First-principles data

- Ca5Bi2 in C2/c: r²SCAN+rVV10 field gradient Vzz (Bi) 16.9 ×10²¹ V/m², field gradient's asymmetry (Bi) 0.74, quadrupole coupling size (Bi) 172 MHz, highest NQR line (Bi) 27.4 MHz